Computed values

the reaction SiBr2Cl* → SiBrCl* + Br* on Si-terminated TiSi(210) (axes b < c < a) by harmonic transition-state theory on rev-vdW-DF2 (remark: this method missed its lab check on barriers) → 200 °C forward rate constant, log10(k/s⁻¹) 11.8, 300 °C forward rate constant, log10(k/s⁻¹) 12.0, 400 °C forward rate constant, log10(k/s⁻¹) 12.1, common logarithm of the rate constant of the back reaction in s⁻¹ per site, at 300 °C and unit coverages 10.4
NiAl [Pm-3m, no. 221], cleavage along the (310) plane, cleavage across an interplanar gap of 0.90 Å, exposing Ni and Al atoms on each side by DFT (r2SCAN) (remark: r2SCAN probably overstates the clean faces' magnetism) → unrelaxed E_sep (opening δ = 1.05 Å) 2.407 J/m², unrelaxed E_sep (opening δ = 1.4 Å) 3.199 J/m², unrelaxed E_sep (opening δ = 1.9 Å) 3.992 J/m², unrelaxed E_sep (opening δ = 2.6 Å) 4.576 J/m², unrelaxed E_sep (opening δ = 3.6 Å) 4.885 J/m², energy per unit area to pull the two halves far apart without relaxation 4.988 J/m²
amorphous SiO2 with 4.1 OH groups/nm², C atom (bonded to 3 H and C; one of 3 alike) of intact adsorbed AlEt3, coverage 0.69 × 10¹⁴ cm⁻² by HSE06 ΔSCF on r2SCAN+rVV10 geometries (remark: its lab check passed, but had no case like this; one small patch, and a learned potential made the glass; the surface is metastable, as it has a lower form; at best metastable, as a reacted form is lower) → C 1s binding energy (referenced to the vacuum level of the adsorbate-free surface, calibrated to one measured line) 289.63 eV
amorphous oxide with a metal composition of In:Ga:Zn = 10:1:1, O atom (bonded to 3 In; 2.55 Å from the defect) at an O vacancy (charge +2; the missing O was bonded to 3 In; nearest metals In at 2.3 Å, In at 2.3 Å, In at 2.5 Å, In at 3.1 Å and In at 3.2 Å) by DFT (r2SCAN) (remark: such values missed their lab check; a learned potential made the glass) → C_Q(¹⁷O) 4.85 MHz, quadrupolar asymmetry 0.31
gas-phase reaction AlH(CH3)I → Al(CH3) + HI by CCSD(T)//PBE0-D3(BJ) (remark: the same calculation in ωB97M-V missed its lab check) → Δ_rH(298 K) 256.0 kJ mol⁻¹
amorphous HfO2 with 6.7 OH/nm², reaction Hf(NEtMe)4 → HfC12H32N4(H)* (in which the surface's O-H bond parts, with what it took from the surface in brackets; Hf(NEtMe)4 = tetrakis(ethylmethylamido)hafnium) at a full inhibitor layer of aniline (bound by aniline + OH* → C6H6N* + H2O; 4.2 per nm²), slab cell with a surface area of 1.19 nm² by ωB97M-V//r2SCAN+rVV10 (remark: not checked against measurements; a surface atom is drawn up, over an unknown barrier; an unconfirmed saddle; one patch of a glass that a learned potential made) → transition-state energy relative to the separated reactants 1.22 eV, transition-state energy difference between the inhibited and uninhibited surfaces (inhibited − uninhibited, each at its best site) 2.87 eV
reaction AlH2(Cp)* → AlH2* + (Cp)* on Al/Ir-terminated IrAl(110) by RPBE//rev-vdW-DF2 (remark: this method puts whole depositions too far uphill; a bond is so stretched that an adsorbate may be little more than its pieces) → reaction energy with each species adsorbed separately 0.10 eV
amorphous Al2O3 with 7.2 OH/nm², H2O adsorbed on a full inhibitor layer of aniline (bound by aniline + OH* → C6H6N* + H2O; 4.5 per nm²), slab cell with a surface area of 1.11 nm² by optB88-vdW//r2SCAN+rVV10 (remark: r2SCAN+rVV10 missed its lab check on layers' densities and losses; one patch of a glass that a learned potential made; the slab has a lower form) → molecular adsorption energy (negative if bound) -0.91 eV
tetragonal PbTiO3, silicon interstitial by hybrid DFT (HSE06) (remark: a lower state may be missing; this method missed its lab check on levels) → zero-phonon energy for hole capture at a centre of charge +3 2.24 eV, reorganization energy for hole capture by the q = +3 defect 0.93 eV, mean phonon energy of the q → q + 1 hole-capture transition with q = +3 55 meV, lower-bound Huang-Rhys factor for capture of a hole by the defect with charge +3 17.0, classical barrier ΔE_b for non-radiative hole capture in the +3 charge state 0.46 eV, emission maximum assuming radiative hole capture by a center of charge +3 1.31 eV
Cl occupying the oxygen site in amorphous 2:2:1 In-Ga-Zn oxide, O site, originally CN = 3 with r(O–In) = 2.04, 2.06, 2.07 Å, E_C − E_F = 0, w.r.t. ½Cl2 and ½O2 by DFT (r2SCAN) (remark: a learned potential made the glass; not checked against measurements; one site in one model) → E^f (q = +1) 2.36 eV, E^f (q = -1) 4.31 eV
first intermediate in the aqueous cleavage of the B-O bond of BF2-OSi(OH)3 (a cluster model of borosilicate glass) by F⁻, 3 further explicit waters, etchant at 1 mol/L, associative path; at this point: adduct by B3LYP-D4/C-PCM → B–O distance to the leaving group 1.427 angstrom
polar orthorhombic (space group No. 29) Hf0.5Zr0.5O2 co-substituted with Gd (6.25% of cation sites) and Si (3.12% of cation sites) plus compensating O-site vacancies (1.56% of O sites), fully relaxed, one Zr15Hf14Gd2SiO63 SQS, uniform shift-across (SA) switching path through Pbcm, O passing through the cation planes by r2SCAN+rVV10 → average anion displacement relative to the cations 0.758 angstrom, effective charge of an anion over its travel -2.02 e
GaN, nitrogen-site arsenic, charge state +1, 1 unpaired electron, free-carrier scattering neglected, defect concentration 1×10²⁰ cm⁻³, directionally averaged by HSE06 (partly with r2SCAN force constants) + T-matrix and Boltzmann transport (remark: the same calculation in r2SCAN missed its lab check on dopants that give free carriers; the defect's scattering is probably a little low; leaves out scattering by the defect's spin or reorientation; rough, as its electronic state depends on the k-points) → lattice thermal conductivity κ_L at room temperature for a boundary mean free path of 20 nm 14.4 W m⁻¹ K⁻¹, lattice thermal conductivity κ_L at room temperature for a boundary mean free path of 100 nm 27.4 W m⁻¹ K⁻¹, lattice thermal conductivity κ_L at room temperature for a boundary mean free path of 1000 nm 44.3 W m⁻¹ K⁻¹
substitutional Y on the Mo site in freestanding 2H-MoTe2 monolayer by hybrid DFT (HSE06) (remark: such sites, shapes and spins missed their lab check) → total spin magnetization for charge state +1 2 μB, nearest-neighbor Y–Te distance in charge state +1 2.93 angstrom, Bader charge of the Y atom in charge state +1 1.66 e, nearest-neighbor Y–Te distance in charge state 0 2.94 angstrom, Bader charge of the Y atom in charge state 0 1.66 e, nearest-neighbor Y–Te distance in charge state -1 2.93 angstrom
H2 adsorbed on Si-terminated Mo3Si(110) by r2SCAN+rVV10//rev-vdW-DF2 (remark: the same calculation in rev-vdW-DF2 missed its lab check on binding energies) → G_ads (harmonic), 10 Pa, 200 °C 0.58 eV, G_ads (harmonic), 10 Pa, 300 °C 0.78 eV, G_ads (harmonic), 10 Pa, 400 °C 0.98 eV
the gas-phase silylation WF6 + Si2H6 → W(SiH3)F5 + SiH3F by transition-state theory with Eckart tunneling on r2SCAN-D4//ωB97X-D3(BJ) (remark: not checked against measurements) → log10 of the high-pressure-limit rate constant (cm³ molecule⁻¹ s⁻¹) at 100 °C -41.4, log10 of the high-pressure-limit rate constant (cm³ molecule⁻¹ s⁻¹) at 200 °C -35.7, log10 of the high-pressure-limit rate constant (cm³ molecule⁻¹ s⁻¹) at 300 °C -31.9, log10 of the high-pressure-limit rate constant (cm³ molecule⁻¹ s⁻¹) at 400 °C -29.3
Ga in place of one Si atom 0.4 Å below the Si-terminated TaSi2(10-12) surface by rev-vdW-DF2 (remark: this method missed its lab check on pure metals) → formation energy of substitutional Ga at the Si site relative to GaH3(g) − 3/2 H2(g) and Si(s) -1.40 eV, segregation energy ΔE_seg referenced to a like site 4.2 Å beneath the surface (negative values favour this site) -0.43 eV
HfSiO4 [I41/amd], vacancy of O, net spin 1 μB at charge +1 and 0 μB at charge 0 by hybrid DFT (HSE06) (remark: one charge is never the lowest (negative U); such barriers missed their lab check, and real ones can be far lower) → classical activation energy for electron capture at charge +1, from the CC diagram 1.50 eV, activation barrier for capture of an electron at charge +1, Marcus model 1.28 eV, classical hole capture barrier at charge 0 from the configuration coordinate diagram 0.50 eV, Marcus barrier for valence-band hole capture by the 0 charge state 0.43 eV
the aqueous cleavage of the Si-Ge bond of SiH(GeH3)2-GeH3 (a cluster model of SiGe) by OH⁻, 3 further explicit waters, etchant at 1 mol/L, associative path by ωB97M-V/C-PCM//B3LYP-D4 (remark: this method missed its lab check) → Gibbs free energy of association of the separated reactants into the reactant complex at 25 °C 43.5 kJ mol⁻¹, ΔG of TS1 for Si-O bond formation at 25 °C with respect to the separate reactants 42.8 kJ mol⁻¹, ΔG for forming the first intermediate, an adduct, from the separate reactants at 25 °C 17.0 kJ mol⁻¹, ΔG(IM2) relative to isolated reactants (bond cleaved, new group on central atom, T = 25 °C) 16.4 kJ mol⁻¹, Gibbs free energy of TS3 (H transfer) relative to the separated reactants at 25 °C 20.1 kJ mol⁻¹, relative Gibbs energy of the post-reaction complex (25 °C, separated reactants as zero) -44.9 kJ mol⁻¹
the gas-phase ion-pair formation e⁻ + MoCl3(PMe3) → MoCl3⁻ + PMe3⁺ + e⁻ by r2SCAN-D4//ωB97X-D3(BJ) (remark: not checked against measurements; a ground state's spin is unsure) → thermochemical onset at 0 K 6.72 eV
gas-phase ion-pair formation e⁻ + Ti(iPr)Cl3 → Ti(iPr)Cl2⁺ + Cl⁻ + e⁻ by PBE0-D3(BJ)//ωB97X-D3(BJ) (remark: not checked against measurements) → thermochemical onset at 0 K 8.11 eV
bare Ru(0001) as against amorphous SiO2 with 4.1 × 10¹⁴ OH/cm², initial uptake of bis(2,4-dimethylpentadienyl)ruthenium after the inhibitor acetic acid (100 Pa; a full layer wherever it stays), precursor pressure of 10 Pa by transition-state theory on optB88-vdW//r2SCAN+rVV10 (no better than guessing on published processes) (remark: r2SCAN+rVV10 missed its lab check on sticking probabilities; first steps on ideal surfaces, not a film's selectivity; one patch of a glass that a learned potential made; the slab has a lower form; this approach missed its lab check on selectivity; uptake on Ru(0001) is rough; uptake on SiO2 is rough) → base-10 logarithm of the uptake rate on Ru(0001) relative to SiO2 at 150 °C -41.2
gaseous HfCl2(NH2), name: amidodichlorohafnium by binary-encounter-Bethe (BEB) theory on Hartree-Fock orbitals with an ωB97M-V threshold (remark: not checked against measurements; Hartree-Fock's electronic state may differ from DFT's) → σ_ion (total, electron impact, 8 eV) 0.112 Å², σ_ion (total, electron impact, 10 eV) 0.437 Å², σ_ion (total, electron impact, 12 eV) 0.756 Å², σ_ion (total, electron impact, 15 eV) 2.28 Å², σ_ion (total, electron impact, 20 eV) 5.44 Å², σ_ion (total, electron impact, 30 eV) 9.37 Å²
the gas-phase dissociative ionization e⁻ + CBr3 → CBr2⁺ + Br + 2 e⁻ by ωB97M-V//ωB97X-D3(BJ) (remark: not checked against measurements) → thermochemical onset at 0 K 11.04 eV
CCCHO* → CCCO* + H* on Ru(10-15) by RPBE//rev-vdW-DF2 (remark: not checked against measurements) → reaction energy with each species adsorbed separately -0.23 eV
Ge, substitutional hafnium impurity, within the RTA at T = 300 K, neutral vacancy-interstitial-type complex with hafnium off-center, concentration 1x10^20 cm^-3 by PBEsol (partly with r2SCAN force constants) + T-matrix and Boltzmann transport (remark: the same calculation in r2SCAN missed its lab check; rough, as its electronic state depends on the k-points; the host's gap nearly or wholly closes in this functional; rough, as an atom is too loosely held to be harmonic; sensitive to a small gap between the defect's levels) → 50% accumulation frequency of the lattice thermal conductivity 2.0 THz, mean free path below which phonons carry 50% of the heat 22 nm
the reaction SiH2F* → SiHF* + H* on Si/Ti-terminated Ti5Si3(0001) by harmonic transition-state theory on r2SCAN+rVV10//rev-vdW-DF2 (remark: the same calculation in rev-vdW-DF2 missed its lab check on barriers; run without spin, with rev-vdW-DF2's change with spin added; the program warned about an electronic state) → 200 °C forward rate constant, log10(k/s⁻¹) 6.6, 300 °C forward rate constant, log10(k/s⁻¹) 7.8, 400 °C forward rate constant, log10(k/s⁻¹) 8.5, common logarithm of the rate constant of the back reaction in s⁻¹ per site, at 300 °C and unit coverages 1.7
neutral Mg atom interacting with a neutral S atom in vacuum, lowest-energy state found, zero impact parameter, as a function of c.m. collision energy by scalar-relativistic MP2 (remark: not checked against measurements) → distance of closest approach at 1000 eV 0.3881 angstrom, distance of closest approach at 3000 eV 0.2364 angstrom
perovskite SrTiO3 supercell of 8 formula units with 2 Ti replaced by Sc and 1 O removed, lowest-energy configuration found, zero stress, space group P1, pseudocubic axes with a ≤ b ≤ c by r2SCAN+rVV10 (remark: not checked against measurements; omits the quantum motion that keeps real SrTiO3 non-polar; includes local shifts around the defects) → average a-axis polar displacement of titanium atoms 0.050 angstrom, mean Ti polar displacement along the b axis 0.034 angstrom, average polar displacement of Ti along c 0.020 angstrom
dissociation of gaseous GaH2(OH) into GaH2 and OH by ωB97M-V//ωB97X-D3(BJ) (remark: not checked against measurements) → energy required to break the bond at T = 0 K 4.56 eV
Ag [Fm-3m], free-standing 1.42 nm thick (111) film, 6 atomic layers by PBEsol on rescaled r2SCAN geometries (remark: not checked against measurements) → energy per atom relative to the bulk crystal at 0 K 0.149 eV per atom, effective surface energy γ_eff at 0 K (excess energy per nominal area) 1.01 J/m²
H interstitial in an Mo(110)/amorphous Al2O3/Mo(110) stack, 9.0 Å off the electrode's outermost plane at interface 2, located in a-Al2O3, 8.9×10¹³ per cm² by DFT (r2SCAN) (remark: one site in one model) → charge state q(E_F = E_F,electrode) 1 e, number of electrons transferred from the defect to the electrode (Bader) 0.36, charge state of the H atom by Bader charge partitioning 0.63 e, shortest bond length of the H atom, to O 0.990 angstrom